DFT results

Within r2SCAN+rVV10, AlMe2(OiPr) adsorbed on bare wurtzite ZnO(10-10) (coverage 0.75 per nm², intact) is found to have a shortest bond from adsorbate O to surface Zn of 1.97 Å, a shortest bond from adsorbate Al to surface O of 1.83 Å, a largest change in Al-O bond length on adsorption of 0.123 Å, a largest change in C-O bond length on adsorption of 0.030 Å and a largest change in Al-C bond length on adsorption of 0.026 Å.